DFT results

Formula; Space group; Method; Result
TiCrF6; P-1, triclinic; r²SCAN+U; "first moment of the normalized chromium partial phonon density of states 338 cm^-1; first moment of the normalized titanium partial phonon density of states 316 cm^-1; first moment of the normalized fluorine partial phonon density of states 306 cm^-1"
pseudobrookite-type TiAl2O5; -; DFT-r2SCAN; "first moment of the normalized aluminum partial phonon density of states 412 cm^-1; first moment of the normalized titanium partial phonon density of states 355 cm^-1; first moment of the normalized oxygen partial phonon density of states 495 cm^-1"
CrZnTeO6; P-31c, trigonal; DFT-r2SCAN; "first moment of the normalized zinc partial phonon density of states 136 cm^-1; first moment of the normalized chromium partial phonon density of states 341 cm^-1; first moment of the normalized tellurium partial phonon density of states 243 cm^-1; first moment of the normalized oxygen partial phonon density of states 475 cm^-1"
Tl2CdSnTe4; I-42m; r²SCAN+rVV10; "first moment of the normalized thallium partial phonon density of states 37 cm^-1; first moment of the normalized cadmium partial phonon density of states 89 cm^-1; first moment of the normalized tin partial phonon density of states 129 cm^-1; first moment of the normalized tellurium partial phonon density of states 89 cm^-1"